[r2SCAN+rVV10 and r2SCAN] bismuth oxyselenide (Bi2O2Se) (C2/c): ν of the strongest IR band = 205 cm-1, maximum IR mode intensity = 965 km/mol, IR intensity summed over all modes = 5880 km/mol, ω_LO,max = 539 cm-1
[r²SCAN] BaBiO2I (Cmcm): ν of the strongest IR band = 267 cm-1, maximum IR mode intensity = 1466 km/mol, IR intensity summed over all modes = 2952 km/mol, ω_LO,max = 551 cm-1
[r²SCAN] strontium monofluorophosphate (SrPO3F) (P2_1/c): ν of the strongest IR band = 1122 cm-1, maximum IR mode intensity = 713 km/mol, IR intensity summed over all modes = 2942 km/mol, ω_LO,max = 1257 cm-1
[r²SCAN] ThNiSn (F-43m): ν of the strongest IR band = 142 cm-1, maximum IR mode intensity = 309 km/mol, IR intensity summed over all modes = 435 km/mol, ω_LO,max = 160 cm-1
[r2SCAN and HSE06] Gd2ZnO4 (C2/m): ν of the strongest IR band = 210 cm-1, maximum IR mode intensity = 942 km/mol, IR intensity summed over all modes = 4896 km/mol, ω_LO,max = 740 cm-1
[r²SCAN] Cu2ZrSe3 (C2/m): ν of the strongest IR band = 185 cm-1, maximum IR mode intensity = 403 km/mol, IR intensity summed over all modes = 1097 km/mol, ω_LO,max = 281 cm-1
[r2SCAN+rVV10 and r2SCAN] platinum disulfide (PtS2) (R-3m): ν of the strongest IR band = 318 cm-1, maximum IR mode intensity = 313 km/mol, IR intensity summed over all modes = 313 km/mol, ω_LO,max = 333 cm-1
[r²SCAN] AlV3O9 (C2/c): ν of the strongest IR band = 868 cm-1, maximum IR mode intensity = 2796 km/mol, IR intensity summed over all modes = 17330 km/mol, ω_LO,max = 1067 cm-1
[r2SCAN+U and HSE06] manganese(II,III) oxide (Mn3O4) (Pbcm): ν of the strongest IR band = 465 cm-1, maximum IR mode intensity = 1526 km/mol, IR intensity summed over all modes = 5532 km/mol, ω_LO,max = 706 cm-1
[r²SCAN] anorthite (CAS2) (P-1): ν of the strongest IR band = 897 cm-1, maximum IR mode intensity = 1121 km/mol, IR intensity summed over all modes = 8830 km/mol, ω_LO,max = 1197 cm-1
[r²SCAN] InGaN2 (I-42d): ν of the strongest IR band = 498 cm-1, maximum IR mode intensity = 2258 km/mol, IR intensity summed over all modes = 3884 km/mol, ω_LO,max = 670 cm-1
[r²SCAN] lithium niobate (LiNbO3) (C2/c): ν of the strongest IR band = 310 cm-1, maximum IR mode intensity = 668 km/mol, IR intensity summed over all modes = 5615 km/mol, ω_LO,max = 826 cm-1